orthorhombic Sc6Ru5Co in Immm, #71, neutral Sc vacancy (next to 2 Co and 6 Ru), 24-atom simulation cell | HSE06 hybrid DFT | average DOS within approximately ±0.4 eV of the Fermi level: 0.510 states/eV per atom
tetragonal Y4Ru3Rh in P4/mmm, #123, neutral Rh vacancy, 32-atom simulation cell | HSEsol | average DOS within approximately ±0.4 eV of the Fermi level: 0.477 states/eV per atom
tetragonal Fe4Pt3Ni in P4/mmm, #123 | GGA-PBEsol | average DOS within approximately ±0.4 eV of the Fermi level: 0.821 states/eV per atom | spin polarization ratio near the Fermi energy: -38.16 % | largest on-site spin moment: 2.865 μ_B
trigonal V3MnGa2C2 in P3m1, #156, Cr dopant on a Mn site, site fraction 1/4 | r2SCAN+rVV10 | average DOS within approximately ±0.4 eV of the Fermi level: 0.477 states/eV per atom | spin polarization ratio near the Fermi energy: -5.95 % | largest on-site spin moment: 2.835 μ_B
VW4CrN6 in P3m1, Cu substituting for Cr, 1 in 4 | r2SCAN meta-GGA | average DOS within approximately ±0.4 eV of the Fermi level: 0.353 states/eV per atom | spin polarization ratio near the Fermi energy: 14.72 % | net μ_spin per cell: 8.521 μ_B | largest on-site spin moment: 2.376 μ_B
orthorhombic MoSi2 in Pnma, #62, Re dopant on a Mo site, doped with 12.5% rhenium | r2SCAN+SOC | average DOS within approximately ±0.4 eV of the Fermi level: 0.115 states/eV per atom
Ti3NbZn8 in P3m1, Ni substituting for Zn (site 1 of 4), 1 in 24 | r2SCAN meta-GGA | average DOS within approximately ±0.4 eV of the Fermi level: 0.563 states/eV per atom | spin polarization ratio near the Fermi energy: -17.22 % | net μ_spin per cell: 13.77 μ_B | largest on-site spin moment: 1.192 μ_B
tetragonal ScBiSe in P4/nmm, #129, neutral O interstitial, 24-atom simulation cell | r2SCAN meta-GGA | average DOS within approximately ±0.4 eV of the Fermi level: 0.385 states/eV per atom
rhombohedral Ni3InSnSe2 in R-3m, #166 | AM05 | average DOS within approximately ±0.4 eV of the Fermi level: 0.540 states/eV per atom
orthorhombic Sr4GaSi3 in Pmm2, #25, As dopant on a Si site (site 1 of 3), site fraction 1/12 | GGA-PBEsol | average DOS within approximately ±0.4 eV of the Fermi level: 0.469 states/eV per atom
tetragonal Hf3Ge2 in P4/mbm, #127, Cd dopant on a Ge site, site fraction 1/12 | GGA-PBEsol | average DOS within approximately ±0.4 eV of the Fermi level: 0.681 states/eV per atom
hexagonal GaAl5 in P-6m2, #187 | GGA-PBEsol | average DOS within approximately ±0.4 eV of the Fermi level: 0.389 states/eV per atom
cubic TaRhNi4 in F-43m, #216 | r2SCAN meta-GGA | average DOS within approximately ±0.4 eV of the Fermi level: 1.034 states/eV per atom
hexagonal Ca3CoIn3Sn2 in P-62m, #189, neutral Sn-on-Ca antisite, 27-atom simulation cell | HSE06 hybrid DFT | average DOS within approximately ±0.4 eV of the Fermi level: 0.216 states/eV per atom
hexagonal Hf3N in P6_322, #182 | GGA-PBEsol (remark: doubtful: the average over energy may be far from the value at the Fermi level itself, and can even change the other way) | average DOS within approximately ±0.4 eV of the Fermi level: 0.545 states/eV per atom
hexagonal ordered TaAs0.4P0.6 in P-6m2, #187, neutral P-on-As antisite, 30-atom simulation cell | HSE06 hybrid DFT | average DOS within approximately ±0.4 eV of the Fermi level: 0.116 states/eV per atom